Simulation summary

TaWSe<sub>2</sub>Te<sub>2</sub> (space group P-6m2, no. 187), +0.8% uniaxial strain along [1-100] by rev-vdW-DF2 → density of states within about 0.2 eV of the Fermi level 0.547 states/eV per atom, energy relative to the unstrained cell 0.542 meV/atom, uniaxial stress, positive in tension 1.048 GPa
NbN (niobium nitride) (space group Fm-3m, no. 225), at 7.5 GPa by GGA-PBE (remark: doubtful) → density of states within about 0.2 eV of the Fermi level 0.441 states/eV per atom
hcp yttrium, +1.5% uniaxial strain along [11-20] by r²SCAN → density of states within about 0.2 eV of the Fermi level 1.866 states/eV per atom, mean Fermi velocity 2.807 10⁵ m/s, energy relative to the unstrained cell 1.399 meV/atom, uniaxial stress, positive in tension 0.937 GPa
β-tungsten monoboride (space group Cmcm, no. 63), +1.5% uniaxial strain along [001], other dimensions held by GGA-PBE → density of states within about 0.2 eV of the Fermi level 0.408 states/eV per atom, mean Fermi velocity 6.500 10⁵ m/s, energy relative to the unstrained cell 3.744 meV/atom, uniaxial stress, positive in tension 7.811 GPa